formula	space group	case	functional	remark	result
tungsten carbide (WC)	P-6m2	one N atom captured by the W monovacancy, N next to 5 W and 1 C, host C displaced off the lattice sites, including the vacancy's formation, N taken from NH3 with release of H2, removed W referred to the pure element	r2SCAN+rVV10 on rescaled r2SCAN geometries	not checked against measurements	E_sol (no ZPE) 6.88 eV; impurity solution energy after r2SCAN zero-point correction 6.46 eV
interstitial Nb solute atom in hydrogen-containing amorphous silicon nitride (SiN:H, 20% H)	-	charge +3, Fermi level at mid-gap, mean over cells' lowest sites	r2SCAN	not checked against measurements; the glass is a bond-switching model; the guest binds to a flaw of the glass in some cells	solution energy with respect to elemental bulk Nb 4.09 eV; solution energy (atomic Nb reference) -2.33 eV
dinickel silicide (Ni2Si)	Pnma	Sn-for-Si substitution (Sn_Si), rich limits set by the pure elements or spontaneous vacancies, ignoring other compounds	r2SCAN	not checked against measurements	solution energy of Sn under Ni-rich conditions, relative to bulk Sn 0.24 eV; solution energy of Sn under Si-rich conditions, relative to bulk Sn 1.82 eV
niobium disilicide (NbSi2)	P6_222	O at an interstitial site (O_i), most stable site, O next to 2 Si, O taken from O2 gas	r2SCAN+rVV10 on rescaled r2SCAN geometries	not checked against measurements	E_sol (no ZPE) -0.50 eV; impurity solution energy after r2SCAN zero-point correction -0.46 eV
tantalum nitride (TaN)	P-62m	Y-for-Ta substitution (Y_Ta), the lowest of the inequivalent sites, rich limits set by the pure elements or spontaneous vacancies, ignoring other compounds	RPBE on r2SCAN geometries	not checked against measurements; may not be converged with the cell's size	solution energy of Y under Ta-rich conditions, relative to bulk Y -0.57 eV; solution energy of Y under N-rich conditions, relative to bulk Y -2.54 eV
niobium carbide (NbC)	Fm-3m	Re-for-Nb substitution (Re_Nb), rich limits set by the pure elements or spontaneous vacancies, ignoring other compounds	r2SCAN	not checked against measurements	solution energy of Re under Nb-rich conditions, relative to bulk Re 1.46 eV; solution energy of Re under C-rich conditions, relative to bulk Re 1.40 eV
an extra Ti atom in amorphous HfSiO4	-	charge +4, Fermi level at mid-gap, mean over cells' lowest sites	r2SCAN	not checked against measurements; a learned potential made the glass	solution energy with respect to elemental bulk Ti -1.32 eV; solution energy (atomic Ti reference) -5.97 eV
Ta2C	P-3m1	Bi on Ta's site	PBEsol on r2SCAN geometries	not checked against measurements	solution energy of Bi relative to bulk Bi and bulk Ta 5.02 eV
Ti3SiC2	P63/mmc	Fe on Si's site	optB86b-vdW on r2SCAN geometries	not checked against measurements	solution energy of Fe relative to bulk Fe and bulk Si 1.63 eV
WSi2	I4/mmm	C trapped at a vacancy of W, C next to 5 Si, including the vacancy's formation, C taken from CH4 with release of H2, removed W referred to the pure element	r2SCAN	not checked against measurements; vacancy energies converge slowly with the cell's size in this crystal	E_sol (no ZPE) 7.36 eV; ZPE-corrected solution energy 6.81 eV
cobalt aluminide (CoAl)	Pm-3m	Br at an interstitial site (Br_i), most stable site, Br next to 4 Co and 2 Al, Br taken from HBr with release of H2	r2SCAN+rVV10 on rescaled r2SCAN geometries	not checked against measurements; run without spin, though r2SCAN would give the crystal moments; the small cell strains the interstitial, raising its energy	E_sol (no ZPE) 10.93 eV; impurity solution energy after r2SCAN zero-point correction 10.96 eV
tantalum carbide (TaC)	Fm-3m	Br at an interstitial site (Br_i), most stable site, Br takes a site of C and pushes that atom out, Br next to 6 C and 6 Ta, host C displaced off the lattice sites, Br taken from Br2 gas	RPBE on rescaled r2SCAN geometries	not checked against measurements; the small cell strains the interstitial, raising its energy	E_sol (no ZPE) 10.65 eV; impurity solution energy after r2SCAN zero-point correction 10.69 eV